Computed values

- pristine surface of amorphous InGaZnO4, surface O atom (bonded to Ga and In, and to Zn of the adsorbate; 1.1 Å below the adsorbate-free surface's top heavy atom; one of 2 alike) beside reacted ZnMe2 (split into CH3Zn (on O) and CH3 (on In)), adsorbed at an areal density of 0.86/nm²: r²SCAN+rVV10 (remark: one small patch, and a learned potential made the glass; other products may be lower) interatomic distance between bonded O and Ga atoms 1.80 angstrom, interatomic distance between bonded O and In atoms 2.12 angstrom, O–Zn(ads) bond length 1.95 angstrom
- CuAu-I ordered GaInAs2 (P-4m2), point defect O_As, alternating In and Ga (001) layers (actual alloy largely disordered), q = +1, point group Cs: RPBE at r²SCAN's lattice O-Ga bond distance at the defect in the 64-site cell with one k-point 1.965 angstrom